Crystal & Symmetry & Case & Method & Lead heat of solution [eV] & Pb solution enthalpy at saturation [eV] & ΔV per Pb atom [Å^3] \\
\hline
NbFeSi2 & Pbam & Pb in dilute solid solution & r2SCAN & 2.67 & 2.67 & 13.5 \\
Hf4BN3 & Pm-3m & dilute Pb solute & r2SCAN & 5.62 & 5.74 & 11.9 \\
Zr3N2 & R-3c & Pb in dilute solid solution & r2SCAN & 4.18 & 4.85 & 6.5 \\
Ti2Ge3Si & C222_1 & Pb in dilute solid solution & r2SCAN & 1.45 & 1.45 & 14.5 \\
orthorhombic palladium monosilicide & - & Pb in dilute solid solution & r2SCAN & 1.35 & 1.35 & 12.3 \\
TaNbC2 & R-3m & Pb in dilute solid solution & r2SCAN & 6.28 & 6.28 & 8.8 \\